Simulation summary

H-Si(100) (2×1, singly terminated dimer atoms) relative to a-SiO₂ at a surface OH coverage of 4.1 nm⁻², initial uptake of tricarbonyl(trimethylenemethane)ruthenium after the inhibitor trimethoxy(propyl)silane (100 Pa; a full layer wherever it stays), precursor partial pressure 10 Pa; transition-state theory on ωB97M-V//r2SCAN+rVV10 (no better than guessing on published processes) (remark: r2SCAN+rVV10 missed its lab check on sticking probabilities; first steps on ideal surfaces, not a film's selectivity; one patch of a glass that a learned potential made; the limits are for a further step that takes 1 s or no time; the reference surface relaxed to a lower form; the slab has a lower form; this approach missed its lab check on selectivity; uptake on H-terminated Si is rough); lower bound for the base-10 logarithm of the ratio of uptake rates on H-passivated Si versus SiO₂ at 350 °C -6.3; log10 uptake rate ratio (H-terminated Si/SiO₂, 350 °C, upper bound) -3.5